[ωB97X-D3(BJ)] gaseous MgI⁻, singlet, anion of: magnesium monoiodide: distance between Mg and I = 2.782 Å
[transition-state theory on ωB97M(2)//PBE0-D3(BJ)] gas-phase reaction ZnBr2 + H2S → ZnBr(SH) + HBr (remark: not checked against measurements; the saddle lies below the separated products; the barrier from the reactants' complex may be much higher): log10 k_eff (s⁻¹) per molecule at 100 Pa co-reactant pressure and 200 °C = -1.9, log10 k_eff (s⁻¹) per molecule at 100 Pa co-reactant pressure and 300 °C = -0.9, log10 k_eff (s⁻¹) per molecule at 100 Pa co-reactant pressure and 400 °C = -0.2
[r²SCAN] beta-Si3N4 in P63/m, Mg_Si-Hf_Si complex, charge -1, C1 but nearly Cs symmetry, local vibrational mode: the highest of 2, mostly of atoms other than the defect's Mg: harmonic wavenumber ν̃ = 1219 1/cm
[PBE0-D3(BJ)//ωB97X-D3(BJ)] electron-impact fragmentation of SiF2 gas into the cation SiF⁺ and the atomic anion F⁻ (remark: not checked against measurements): thermochemical threshold at 0 K = 10.70 eV